{"formula": "Ag2KPS4", "sg": "I-42m, no. 121", "xc": "r²SCAN", "largest shear thickness coupling k2 [%]": 0.5, "largest clamped film e31f [C/m²]": 0.12, "largest harvesting figure [GPa]": 0.18}
{"formula": "Co2Sr3O5Cl2", "sg": "Imm2, no. 44", "xc": "r²SCAN+U and HSE06", "largest shear thickness coupling k2 [%]": 3.2, "largest clamped film e31f [C/m²]": 0.62, "largest harvesting figure [GPa]": 2.6}
{"formula": "Zn2(BO3)(OH)", "sg": "P21", "xc": "r²SCAN", "largest shear thickness coupling k2 [%]": 3.4, "largest clamped film e31f [C/m²]": 0.48, "largest harvesting figure [GPa]": 4.6}
{"formula": "Ga2CoSe4", "sg": "I-4, no. 82", "xc": "r²SCAN and PBEsol+U", "largest shear thickness coupling k2 [%]": 0.3, "largest clamped film e31f [C/m²]": 0.11, "largest harvesting figure [GPa]": 0.13}
{"formula": "Mo3WTe2Se6", "sg": "P3m1, no. 156", "xc": "r²SCAN+rVV10 and r²SCAN", "largest shear thickness coupling k2 [%]": 0.1, "largest clamped film e31f [C/m²]": 0.11, "largest harvesting figure [GPa]": 0.07}
{"formula": "Sn2ZnSe4", "sg": "C2, no. 5", "xc": "r²SCAN+rVV10 and r²SCAN", "largest shear thickness coupling k2 [%]": 4.3, "largest clamped film e31f [C/m²]": 0.41, "largest harvesting figure [GPa]": 1.5}
{"formula": "Pt2CaSr7O12", "sg": "R32, no. 155", "xc": "r²SCAN", "largest shear thickness coupling k2 [%]": 0.0, "largest clamped film e31f [C/m²]": 0.04, "largest harvesting figure [GPa]": 0.01}
{"formula": "In2ZnAg2S5", "sg": "Cm, no. 8", "xc": "r²SCAN", "largest shear thickness coupling k2 [%]": 4.0, "largest clamped film e31f [C/m²]": 0.36, "largest harvesting figure [GPa]": 1.5}
{"formula": "CoIn2SnO6", "sg": "R3", "xc": "r²SCAN+U and HSE06", "largest shear thickness coupling k2 [%]": 1.0, "largest clamped film e31f [C/m²]": 0.34, "largest harvesting figure [GPa]": 1.2}
{"formula": "PdRuTi2Sb2", "sg": "I-42d, no. 122", "xc": "r²SCAN", "largest shear thickness coupling k2 [%]": 6.8, "largest clamped film e31f [C/m²]": 1.30, "largest harvesting figure [GPa]": 6.2}
{"formula": "DyAl3B4O12", "sg": "R32, no. 155", "xc": "r²SCAN", "largest shear thickness coupling k2 [%]": 11.1, "largest clamped film e31f [C/m²]": 1.56, "largest harvesting figure [GPa]": 27.6}
{"formula": "MnZrSnO6", "sg": "P42nm", "xc": "r²SCAN+U and HSE06", "largest shear thickness coupling k2 [%]": 0.0, "largest clamped film e31f [C/m²]": 0.12, "largest harvesting figure [GPa]": 0.09}
{"formula": "InLa5Te8", "sg": "I-4, no. 82", "xc": "r²SCAN+rVV10 and r²SCAN", "largest shear thickness coupling k2 [%]": 1.8, "largest clamped film e31f [C/m²]": 0.40, "largest harvesting figure [GPa]": 0.74}
{"formula": "BaV3B4O12", "sg": "P1, no. 1", "xc": "PBEsol+U", "largest shear thickness coupling k2 [%]": 4.5, "largest clamped film e31f [C/m²]": 0.91, "largest harvesting figure [GPa]": 5.6}
{"formula": "La2SeSF2", "sg": "P4mm, no. 99", "xc": "r²SCAN", "largest shear thickness coupling k2 [%]": 1.9, "largest clamped film e31f [C/m²]": 0.46, "largest harvesting figure [GPa]": 1.4}
{"formula": "InBeLa3S7", "sg": "P6_3, no. 173", "xc": "r²SCAN", "largest shear thickness coupling k2 [%]": 7.4, "largest clamped film e31f [C/m²]": 0.70, "largest harvesting figure [GPa]": 3.0}